{"formula": "silicon-I", "case": "substitutional tantalum dopant, charge -1, spin 1, about Td symmetry, nucleus: Ta with 4 Si at 2.49 Å, part of the defect and with the most spin", "xc": "r2SCAN on HSE06 geometries", "integrated spin magnetization in the atom's Voronoi volume [electrons]": 1.125}
{"formula": "HfO2", "sg": "Pca21", "case": "vacancy of O, charge -1, spin 1/2, on the O site with 4 Hf at a mean 2.18 Å, about C1 symmetry, nucleus: Hf with 7 O at 2.03 to 2.26 Å, 5.86 Å from the atom with the most spin", "xc": "r2SCAN on HSE06 geometries", "remark": "the electron may be partly the host's own", "integrated spin magnetization in the atom's Voronoi volume [electrons]": 0.004}
{"formula": "beta-silicon nitride", "case": "titanium interstitial defect, charge 0, spin 1, about Ci symmetry, nucleus: Si with 4 N at 1.73 to 1.74 Å, 3.47 Å from the atom with the most spin, mean of 2 alike, the lower in isotropic coupling's size of 2 such", "xc": "DD-PBE0 on HSE06 geometries", "remark": "this charge is never the stable one", "integrated spin magnetization in the atom's Voronoi volume [electrons]": 0.001}
{"formula": "low quartz (silica)", "case": "carbon at the silicon position paired with boron at the silicon position, charge 0, spin 1/2, about C1 symmetry, nucleus: Si with 4 O at 1.60 to 1.66 Å, 1.66 Å from the atom with the most spin", "xc": "r2SCAN on HSE06 geometries", "integrated spin magnetization in the atom's Voronoi volume [electrons]": -0.003}
{"formula": "4H-silicon carbide", "case": "phosphorus at the silicon position paired with fluorine at the carbon position, 4H polytype, charge +1, spin 1/2, on the hexagonal site of Si and the quasi-cubic site of C, about C1 symmetry, nucleus: Si with 4 C at 1.88 to 1.91 Å, 3.09 Å from the atom with the most spin", "xc": "r2SCAN on HSE06 geometries", "integrated spin magnetization in the atom's Voronoi volume [electrons]": 0.011}
{"formula": "zincblende Si0.5Ge0.5", "case": "silicon vacancy paired with boron at the silicon position, an ordered alloy, charge -1, spin 1, about Cs symmetry, nucleus: Si with 4 Ge at 2.40 to 2.42 Å, 4.44 Å from the atom with the most spin, mean of 2 alike", "xc": "DD-PBE0 on HSE06 geometries", "integrated spin magnetization in the atom's Voronoi volume [electrons]": 0.057}
{"formula": "Si2N2O (disilicon dinitride oxide)", "sg": "#36", "case": "oxygen vacancy paired with nitrogen on the oxygen site, charge 0, spin 1/2, about Cs symmetry, nucleus: Si with 1 O at 1.63 Å and 3 N at 1.72 Å, 4.16 Å from the atom with the most spin, mean of 2 alike", "xc": "r2SCAN on HSE06 geometries", "integrated spin magnetization in the atom's Voronoi volume [electrons]": 0.004}
{"formula": "hafnon (hafnium silicate)", "case": "phosphorus at the silicon position, charge 0, spin 1/2, about C2 symmetry, nucleus: Hf with 8 O at 2.11 to 2.30 Å, 3.01 Å from the atom with the most spin, mean of 2 alike", "xc": "r2SCAN on HSE06 geometries", "remark": "this charge is never the stable one", "integrated spin magnetization in the atom's Voronoi volume [electrons]": 0.007}
{"formula": "bixbyite In2O3", "sg": "Ia-3", "case": "Ru on In's site, charge +2, spin 3/2, on the In site with 6 O at a mean 2.18 Å, about S6 symmetry, nucleus: Ru with 6 O at 1.96 to 1.97 Å, part of the defect and with the most spin", "xc": "DD-PBE0 on HSE06 geometries", "integrated spin magnetization in the atom's Voronoi volume [electrons]": 2.184}